{"compound": "(411)-oriented Fe7Ge surface", "space_group": "Im-3m, no. 229", "method": "r2SCAN+rVV10", "surface energy [J/m²]": 2.72}
{"compound": "(20-23)-oriented Tc3WC2 surface", "space_group": "P-6m2, no. 187", "method": "r²SCAN", "surface energy [J/m²]": 3.36}
{"compound": "(130)-oriented Mn4CaC4 surface", "space_group": "I4/m, no. 87", "method": "r²SCAN", "surface energy [J/m²]": 1.57}
{"compound": "(100)-oriented TlInO4H2 surface", "space_group": "Pm, no. 6", "method": "r2SCAN+rVV10", "remark": "may be polar", "surface energy [J/m²]": 0.95}
{"compound": "AlO(NO3)", "space_group": "P21", "system": "(100) surface", "method": "r²SCAN", "surface energy [J/m²]": 0.36}
{"compound": "Na7LiCa8As8", "space_group": "F-43m", "system": "(331) surface", "method": "r²SCAN", "remark": "may be polar", "surface energy [J/m²]": 0.60}
{"compound": "(311)-oriented cubic Laves phase Ni2Y surface", "system": "without spin polarization", "method": "r²SCAN", "surface energy [J/m²]": 1.62}
{"compound": "(10-10)-oriented Ni6Fe6Mg2As7 surface", "space_group": "P-6, no. 174", "method": "r²SCAN", "surface energy [J/m²]": 1.01}